Computed values

compound & case & method & remark & result \\
\hline
gaseous MnCl(CO)4 & name: tetracarbonylchloromanganese & ωB97X-D3(BJ) & - & zero-point energy 0.968 eV \\
gaseous MgEt(NH2)⁺ & doublet, cation of: amido(ethyl)magnesium & ωB97X-D3(BJ) & - & zero-point energy 2.339 eV \\
gaseous NiBr⁺ & triplet, cation of: nickel monobromide & ωB97X-D3(BJ) & a ground state's spin is unsure & zero-point energy 0.021 eV; ω$_e$ 341 cm^-1 \\
gaseous MeOCH2CH2OMe⁺ & doublet, cation of: 1,2-dimethoxyethane & ωB97X-D3(BJ) & - & zero-point energy 3.841 eV \\
gaseous CrI2⁻ & sextet, anion of: chromium diiodide & ωB97X-D3(BJ) & - & zero-point energy 0.032 eV \\
gaseous TiF4(NH3)⁻ & doublet, anion of: amminetetrafluorotitanium & ωB97X-D3(BJ) & - & zero-point energy 1.221 eV \\
gaseous Ga(C5Me5) & name: (pentamethylcyclopentadienyl)gallium & ωB97X-D3(BJ) & - & zero-point energy 6.066 eV \\
gaseous MgCp(SH)⁻ & doublet, anion of: (cyclopentadienyl)(sulfanyl)magnesium & ωB97X-D3(BJ) & - & zero-point energy 2.502 eV \\
gaseous ZrCl3(NEtMe)⁺ & doublet, cation of: trichloro(ethylmethylamido)zirconium & ωB97X-D3(BJ) & - & zero-point energy 3.078 eV \\
gaseous TiCl(OMe)3⁺ & doublet, cation of: chlorotrimethoxotitanium & ωB97X-D3(BJ) & - & zero-point energy 3.397 eV \\
gaseous Mo(CO)3(PMe3)⁺ & doublet, cation of: tricarbonyl(trimethylphosphine)molybdenum & ωB97X-D3(BJ) & - & zero-point energy 3.817 eV \\
gaseous HfF3⁺ & singlet, cation of: hafnium trifluoride & ωB97X-D3(BJ) & - & zero-point energy 0.167 eV \\
gaseous NiFCl⁺ & quartet, cation of: chlorofluoronickel & ωB97X-D3(BJ) & a ground state's spin is unsure & zero-point energy 0.075 eV \\
gaseous NbF2Cl2⁺ & singlet, cation of: dichlorodifluoroniobium & ωB97X-D3(BJ) & - & zero-point energy 0.216 eV; lowest harmonic vibrational wavenumber 135 cm^-1; highest harmonic vibrational frequency 815 cm^-1 \\
gaseous CdCl2⁺ & doublet, cation of: cadmium dichloride & ωB97X-D3(BJ) & - & zero-point energy 0.047 eV \\
gaseous P(NMe2) & name: (dimethylamido)phosphorus & ωB97X-D3(BJ) & - & zero-point energy 2.271 eV \\
gaseous HfCl4 & name: hafnium tetrachloride & ωB97X-D3(BJ) & - & zero-point energy 0.131 eV; lowest harmonic vibrational wavenumber 99 cm^-1; highest harmonic vibrational frequency 406 cm^-1 \\
gaseous GeH2(iBu) & name: dihydrido(isobutyl)germanium & ωB97X-D3(BJ) & - & zero-point energy 3.723 eV \\
gaseous InMe(NEt2)⁺ & singlet, cation of: (diethylamido)(methyl)indium & ωB97X-D3(BJ) & - & zero-point energy 4.775 eV \\
gaseous NiH(acac)⁺ & doublet, cation of: (acetylacetonato)hydridonickel & ωB97X-D3(BJ) & - & zero-point energy 3.282 eV \\
gaseous SiMe2(SH) & name: dimethyl(sulfanyl)silicon & ωB97X-D3(BJ) & - & zero-point energy 2.278 eV \\
gaseous IrCp(NCMe) & name: (acetonitrile)(cyclopentadienyl)iridium & ωB97X-D3(BJ) & - & zero-point energy 3.574 eV \\
gaseous TeCl(NHMe)⁻ & doublet, anion of: chloro(methylamido)tellurium & ωB97X-D3(BJ) & - & zero-point energy 1.463 eV; lowest harmonic vibrational wavenumber 44 cm^-1; highest harmonic vibrational frequency 3589 cm^-1 \\
gaseous MoCp2(OMe)2 & name: bis(cyclopentadienyl)dimethoxomolybdenum & ωB97X-D3(BJ) & - & zero-point energy 6.989 eV \\